La2Ni2In3 [C2/m, no. 12] by r2SCAN -> ρλ along the worst axis 20.3 ×10⁻¹⁶ Ω m²
CuPdO2 [Pmmm, no. 47] by r2SCAN+U -> ρλ along the worst axis 90.7 ×10⁻¹⁶ Ω m²
Tl3(SeH)4 [P-1, no. 2] by r2SCAN+rVV10 -> ρλ along the worst axis 860 ×10⁻¹⁶ Ω m²
Mg5Au4Ga4 [I4/m, no. 87] by r2SCAN -> ρλ along the worst axis 15.7 ×10⁻¹⁶ Ω m²
V4AlSn [Cmmm, no. 65] by r2SCAN -> ρλ along the worst axis 143 ×10⁻¹⁶ Ω m²
BaSrAg2In2 [P-3m1, no. 164] by r2SCAN -> ρλ along the worst axis 103 ×10⁻¹⁶ Ω m²
SrIn4Ga [Cmcm, no. 63] by r2SCAN -> ρλ along the worst axis 23.9 ×10⁻¹⁶ Ω m²
RhPd [P3m1] by r2SCAN -> ρλ along the worst axis 9.22 ×10⁻¹⁶ Ω m²
TaNbB4 [Immm, no. 71] by r2SCAN -> ρλ along the worst axis 7.46 ×10⁻¹⁶ Ω m²
TiRhSi [Pnma, no. 62] by r2SCAN -> ρλ along the worst axis 22.0 ×10⁻¹⁶ Ω m²
Y3AsSe2 [P-3m1, no. 164] by r2SCAN -> ρλ along the worst axis 14.7 ×10⁻¹⁶ Ω m²
Ca2Pd4Sn3As [P-4m2, no. 115] by r2SCAN -> ρλ along the worst axis 43.4 ×10⁻¹⁶ Ω m²
Mg2Zr3Pd3 [P6_3/mcm, no. 193] by r2SCAN -> ρλ along the worst axis 19.0 ×10⁻¹⁶ Ω m²
TaPt6Cu5 [Cmmm, no. 65] by r2SCAN -> ρλ along the worst axis 14.6 ×10⁻¹⁶ Ω m²
Pt2CoGe [Fmmm, no. 69] by r2SCAN -> ρλ along the worst axis 82.3 ×10⁻¹⁶ Ω m²
WCrB2 [I-4m2] by r2SCAN -> ρλ along the worst axis 36.1 ×10⁻¹⁶ Ω m²
LaGe3 [R-3m, no. 166] by r2SCAN -> ρλ along the worst axis 20.1 ×10⁻¹⁶ Ω m²
Mg7PdIn2 [C2/c, no. 15] by r2SCAN -> ρλ along the worst axis 20.9 ×10⁻¹⁶ Ω m²
V4Ga3Al2 [C2/m] by r2SCAN -> ρλ along the worst axis 92.6 ×10⁻¹⁶ Ω m²
Ho3Pt4 [R-3, no. 148] by r2SCAN -> ρλ along the worst axis 29.2 ×10⁻¹⁶ Ω m²
Ag2MnGaS4 [I-4] by r2SCAN -> ρλ along the worst axis 47.9 ×10⁻¹⁶ Ω m², charge-current spin polarization P_j 100 %
HoGa3 [P63/mmc] by r2SCAN -> ρλ along the worst axis 19.5 ×10⁻¹⁶ Ω m²
Sc3Ni2Ga7 [Cmmm, no. 65] by r2SCAN -> ρλ along the worst axis 28.7 ×10⁻¹⁶ Ω m²
Cu3GeS4 [I-42m, no. 121] by r2SCAN -> ρλ along the worst axis 21.6 ×10⁻¹⁶ Ω m²